Computed values

B2 HfIr in Pm-3m
functional: RPA@PBEsol
remark: doubtful: it includes the strain energy of another functional's geometry
formation energy: -0.87 eV atom⁻¹
lab value: HfIr (phase not stated): formation enthalpy = -196.1 kJ/mol (crystal structure not reported)

Cr2Co3 in I4/mmm, at 10 GPa
functional: PBEsol
mean density of states in a window of roughly ±0.2 eV centred on E_F: 1.129 states/eV per atom

NiSi in Pmmn, +3.6% [010]/[100] shear strain
functional: PBEsol
mean density of states in a window of roughly ±0.2 eV centred on E_F: 0.284 states/eV per atom
average band velocity magnitude at E_F: 5.757 10⁵ m/s
E_strain: 5.968 meV atom⁻¹
τ: 4.668 GPa

CoZrGe in Pnma, +1% uniaxial strain parallel to [010]
functional: HSE06
calculated band gap: 0.00 eV

MgBePbSiAs4 in C2
functional: PET-MAD-S 1.6+D3(BJ) (machine-learned potential)
volume per atom: 23.1 A^3/atom

Mo3InO9 in P6mm, +3.6% uniaxial strain along [0001]
functional: PBEsol
mean density of states in a window of roughly ±0.4 eV centred on E_F: 0.306 states/eV per atom
spin polarization around the Fermi energy: 16.02 %
largest on-site spin moment: 0.222 μ_B
E_strain: 3.290 meV atom⁻¹
σ_uniaxial (tensile > 0): 2.161 GPa

BiCrS4, ultrathin sheet
functional: rev-vdW-DF2
total magnetic moment per atom: 0.34 Bohr magnetons per atom

PtTi3S8 in R-3m, under 3 GPa
functional: HSE06+D3(BJ)
calculated band gap: 0.59 eV

Pt2NiCo in P-6m2
functional: SevenNet-l3i5 (machine-learned potential)
incompressibility: 212 GPa

Mg4SiGe3P2As6 in P1, +0.75% uniaxial strain along [001]
functional: r2SCAN
unit-cell edge length a: 6.809 Å
b lattice parameter: 6.847 Å
cell length c: 8.401 Å
theoretical density: 3.747 g/cm3
average nearest-neighbor distance: 2.404 Å
shortest bond length from As to its first coordination sphere: 2.357 Å

SnLi2GeSe4 in I-42m
functional: HSE06
formation energy: -0.75 eV atom⁻¹

GeSi6C3 in R3m, at 3 GPa
functional: r2SCAN+rVV10
remark: doubtful: the cell's symmetry or starting geometry may have kept it from a lower structure
unit-cell edge length a: 3.037 Å
cell length c: 50.70 Å
theoretical density: 3.408 g/cm3
average nearest-neighbor distance: 1.978 Å
shortest bond length from Ge to its first coordination sphere: 2.140 Å
maximum distance from Ge to its first-shell neighbors: 2.140 Å

SnTe2 in I4/mcm
functional: HSE06
mean density of states in a window of roughly ±0.2 eV centred on E_F: 0.045 states/eV per atom

Gd4Fe3CoSi4 in I-42m
functional: PET-OMat-S (machine-learned potential)
volume per atom: 18.3 A^3/atom

K7Li5Sb4O16 in P2
functional: r2SCAN
lowest zone-center optical phonon frequency (negative if imaginary): -48.00 cm⁻¹
average ε_∞: 2.987
orientationally averaged refractive index in the long-wavelength limit: 1.728

Zn3HgS4 in P3m1, -2% biaxial strain parallel to (0001)
functional: PBEsol
remark: doubtful
average ε_∞: 7.111
orientationally averaged refractive index in the long-wavelength limit: 2.667

Fe5Mn2Ti in I4/mmm, +3% biaxial strain parallel to (001)
functional: r2SCAN
remark: doubtful
total magnetic moment per atom: 2.41 Bohr magnetons per atom

AlZnNi4Hf2 in P-3m1
functional: HSE06
lowest zone-center optical phonon frequency (negative if imaginary): 89.72 cm⁻¹

wurtzite-stannite CdCu2GeS4, -1.6% uniaxial strain parallel to [001]
functional: sX-LDA
calculated min. direct gap: 1.842 eV
lab value: unstrained CdCu2GeS4 (orthorhombic, Pmn21): band gap = 2.05 eV

In3PAs2 in P4/mmm
functional: PBEsol
remark: doubtful: the cell's symmetry or starting geometry may have kept it from a lower structure
mean density of states in a window of roughly ±0.2 eV centred on E_F: 0.472 states/eV per atom

CdAgCsSe2 in I-4m2, lattice parameters set to CsAgCdTe2 values
functional: mBJ
strong-absorption onset (α = 10 μm⁻¹): 3.429 eV
optical reflectivity at a wavelength of 589 nm: 16.64 %
index of refraction at 589 nm: 2.364
imaginary refractive index (589 nm): 0.163
index of refraction at 193 nm: 1.850
imaginary refractive index (193 nm): 1.814

Mn4TaTi in P-3m1
functional: r2SCAN
calculated band gap: 0.00 eV

CaRuSi3 in Cmmm
functional: PBEsol
volume per atom: 17.8 A^3/atom

IrCuCs2Cl6 in Fm-3m
functional: HSE06
calculated min. direct gap: 2.050 eV
hole effective mass (harmonic mean over directions): 2.428 m₀